DFT results

A defect pair of La replacing Zr and Ta replacing Zr (La_Zr–Ta_Zr) in monoclinic ZrO₂ (defect charge +1, electron spin 1/2, point symmetry ~C1) was studied in r²SCAN on HSE06 geometries (remark: a lower, rearranged state exists), where its net spin on all the La atoms equals 0.02 electrons, its net spin on all the O atoms equals 1.02 electrons, its net spin on all the Ta atoms equals -0.02 electrons and its net spin on all the Zr atoms equals -0.02 electrons. A defect pair of Sr replacing La and Y replacing La (Sr_La–Y_La) in A-type La₂O₃ (defect charge 0, electron spin 1/2, point symmetry ~C1) was studied in PBEsol on HSE06 geometries (remark: a lower, rearranged state exists), where its net spin on all the La atoms equals 0.01 electrons, its net spin on all the O atoms equals 1.01 electrons, its net spin on all the Sr atoms equals 0.00 electrons and its net spin on all the Y atoms equals -0.01 electrons.